Computed values

Formula; Space group; Method; K_0 [GPa]
BCoEr; P4/nmm; r²SCAN; 98
Ag2SiO3; P212121; r²SCAN+rVV10; 102
σ-Ni2O7P2; P21/c; r²SCAN+U; 137
B31 RhSi; -; r²SCAN+rVV10; 218
PrSn2; Cmmm; r²SCAN+rVV10; 59
Fe5Ge2; C2/m; r²SCAN+rVV10; 147
Co2MgSc3; P4/mmm; r²SCAN; 72
CuGe4O12Y2; P-1; r²SCAN+U+rVV10; 97